First-principles data

Within DFT (LDA), a neutral C interstitial defect (C_i) in monoclinic Nb4IrPd3Si4 (Pm) (periodic cell with 24 atoms) is found to have an average DOS within approximately ±0.4 eV of the Fermi level of 0.536 states/eV per atom.
Within DFT-r2SCAN, a Mo-on-Fe substitution (MoFe) (site 4 of 5) in monoclinic Fe7Pt3Ni2 (P2/m) (on 1 of 14 sublattice sites) (remark: doubtful) is found to have an average DOS within approximately ±0.4 eV of the Fermi level of 0.648 states/eV per atom, a near-E_F spin polarization of -53.15 %, a net spin magnetic moment per cell of 41.13 μB and a largest on-site spin moment of 3.066 μB.
Within WC, a neutral La-on-Ga antisite in La5Ga2Sn (I4/mcm) (32-atom cell) is found to have an average DOS within approximately ±0.4 eV of the Fermi level of 1.139 states/eV per atom.
As substituting for Si in Zr3SiC (Cmcm) (16.7% As) was studied in r2SCAN+SOC, where its average DOS within approximately ±0.4 eV of the Fermi level equals 0.539 states/eV per atom.
Within r2SCAN+SOC, L12 Ni3Sn (Pm-3m) is found to have an average DOS within approximately ±0.4 eV of the Fermi level of 0.775 states/eV per atom.
orthorhombic NiSi (Pmmn) was studied in AM05, where its average DOS within approximately ±0.4 eV of the Fermi level equals 0.277 states/eV per atom.
Within DFT-PBEsol, hexagonal Zr3Nb3Sn2Pb (P-62m) is found to have an average DOS within approximately ±0.4 eV of the Fermi level of 0.987 states/eV per atom.
Within DFT-HSE06, an O-on-N substitution (ON) (next to 3 Ca and 3 Nb) in rhombohedral Ca4HfNb3N8 (R-3m) (6.25% O substitution) is found to have an average DOS within approximately ±0.4 eV of the Fermi level of 0.248 states/eV per atom.
A Bi-on-Sn substitution (Bi_Sn) in monoclinic VSnPt2Se8 (P2/m) (on 1 of 4 sublattice sites) was studied in DFT-r2SCAN (remark: doubtful: the cells may differ in a second way, such as a distortion that only some of them made, so their differences needn't come from the stated change), where its average DOS within approximately ±0.4 eV of the Fermi level equals 0.308 states/eV per atom, its near-E_F spin polarization equals 42.88 %, its net spin magnetic moment per cell equals 4.917 μB and its largest on-site spin moment equals 1.530 μB.
Within r2SCAN-L, a P-on-Se substitution (PSe) (next to 1 Ta and 2 W) in orthorhombic Ta2NbWSe8 (Pmm2) (on 1 of 16 sublattice sites) is found to have an average DOS within approximately ±0.4 eV of the Fermi level of 0.544 states/eV per atom.
Within DFT-HSE06, a Ru-on-Al substitution (RuAl) (site 1 of 3) in hexagonal WAl5 (P6_322) (on 1 of 40 sublattice sites) is found to have an average DOS within approximately ±0.4 eV of the Fermi level of 0.245 states/eV per atom.
A Fe-on-Cr substitution (FeCr) in trigonal CrTi2MoN4 (P3m1) (on 1 of 4 sublattice sites) was studied in DFT-r2SCAN, where its average DOS within approximately ±0.4 eV of the Fermi level equals 0.415 states/eV per atom, its near-E_F spin polarization equals 4.48 %, its net spin magnetic moment per cell equals 8.144 μB and its largest on-site spin moment equals 3.217 μB.
Within r2SCAN+SOC, a Cu-on-Au substitution (CuAu) (6-fold site) in rhombohedral Ni3Au3Te8 (R-3m) (on 1 of 6 sublattice sites) is found to have an average DOS within approximately ±0.4 eV of the Fermi level of 0.609 states/eV per atom.
Within DFT-PBEsol, monoclinic IrCo4Pt (C2) is found to have an average DOS within approximately ±0.4 eV of the Fermi level of 1.291 states/eV per atom, a near-E_F spin polarization of -32.35 % and a largest on-site spin moment of 1.731 μB.
tetragonal Hf4NiAl (P4/mcc) was studied in DFT-PBEsol, where its average DOS within approximately ±0.4 eV of the Fermi level equals 1.195 states/eV per atom.
Fe substituting for Pt (site 2 of 4) in PtSeTe (P3m1) (6.25% Fe) was studied in r2SCAN+rVV10, where its average DOS within approximately ±0.4 eV of the Fermi level equals 0.319 states/eV per atom, its near-E_F spin polarization equals -2.60 %, its net spin magnetic moment per cell equals 0.966 μB and its largest on-site spin moment equals 1.332 μB.